Simulation summary

Ni₃Fe₂Te₂O₁₂ (space group P1, #1); r²SCAN; crystallographic density Dx: 5.95 g/cm^3; E_coh: 4.48 eV/atom
CaCu₂O₃ (space group Pmmn, #59); a test of r2SCAN's magnetic order (no splitting calculated); mean altermagnetic spin-splitting energy calculated with the HSE06 hybrid functional: 0.000 eV
MnTiF₅ (space group P1̄, #2); r²SCAN; crystallographic density Dx: 3.66 g/cm^3; energy relative to competing phases: 32 meV atom⁻¹; E_coh: 5.05 eV/atom
Mg₂ZnNi₃O₆ (space group Pmmm, #47); r²SCAN; E_form: -1.84 eV/atom